DFT results

r²SCAN predicts that Hg<sub>Al</sub> (13-fold site) in cubic Ti<sub>6</sub>Ir<sub>7</sub>Al<sub>16</sub> [Fm-3m, No. 225] (1 in every 16 substituted) has a substitution energy E<sub>sub</sub> of 2.44 eV.
SevenNet-l3i5 (machine-learned potential) predicts that orthorhombic Sr<sub>3</sub>In<sub>2</sub>P<sub>4</sub> [Pnnm, No. 58] has a ΔH<sub>f</sub> of -0.84 eV atom⁻¹.
PBEsol predicts that monoclinic strontium zirconate [C2/c, No. 15] has a calculated minimum direct band gap of 4.128 eV.
r²SCAN gives a (10-10)-oriented surface of hexagonal Zr<sub>2</sub>TiAl<sub>3</sub> [P6<sub>3</sub>/mmc, No. 194] (14.0 Å thick) a workfunction of 3.87 eV.
HSE06 gives Rh substituting for Co in HfCo2B2 [I4/mmm] (10% Rh) a near-Fermi-level density of states (DOS, window half-width ≈ 0.4 eV) of 0.241 states/eV per atom.
PBEsol gives a (100)-oriented surface of tetragonal Co<sub>2</sub>ZrGe<sub>2</sub> [I4/mmm, No. 139] (3.8 Å thick) a workfunction of 4.45 eV.
r2SCAN+D3(BJ) predicts that Pb<sub>V</sub> (site 2 of 2) in orthorhombic V<sub>2</sub>TiMoS<sub>8</sub> [Pmm2, No. 25] (1 in every 4 substituted) has a cell parameter a of 3.293 Å, a b-axis lattice constant of 11.85 Å, a unit-cell parameter c of 5.812 Å, a mean distance between the dopant and its 6 nearest neighbours of 2.634 Å and a ΔV<sub>atom</sub>/V<sub>atom</sub> of 6.142 %.
PBEsol gives the (111) surface of Rb2ReI6 [Fm-3m] (19.4 Å film) (remark: not the ground state) an E<sub>vac</sub> − E<sub>VBM</sub> of 5.23 eV.